First-principles data

| compound | symmetry | case | theory | computed bandgap energy [eV] | experiment |
|---|---|---|---|---|---|
| Tl$_3$ClBr$_2$ | P$\bar{6}$m2 | - | DFT (PBEsol) | 1.6 | - |
| Al$_2$Se$_3$ (aluminum selenide) | P$\bar{3}$m1 | ε_[1$\bar{1}$00] = +2.4%, uniaxial | r2SCAN+D4 | 0.5 | unstrained Al2Se3 (α): band gap = 3.1 eV |
| buetschliite (K$_2$CaC$_2$O$_6$) | - | biaxially strained by -0.5% in the (0001) plane | HSE06@PBE | 6.2 | - |
| Li2Sn2C3 | R3m | +1.6% biaxial strain in the (0001) plane | DFT (PBE) | 0.0 | - |